bare Mo(110), surface Mo atom (bonded to 10 Mo, and to C and Si of the adsorbate; 0.2 Å above the adsorbate-free surface's top heavy atom) beside reacted SiMe2(NMe2)2 (split into C5H15N2Si (on Mo) and CH3 (on Mo)), coverage 0.89 per nm² by r²SCAN ΔSCF on r²SCAN+rVV10 geometries (remark: its lab check passed, but had no case like this; other products may be lower) → Mo 3d5/2 binding energy (referenced to the Fermi level, calibrated to one measured line) 227.77 eV, Mo 3d5/2 BE shift from the substrate signal -0.12 eV, initial-state contribution to the substrate-referenced molybdenum 3d5/2 binding-energy shift -0.08 eV, final-state component of the Mo 3d5/2 CLS (referenced to the substrate line) -0.04 eV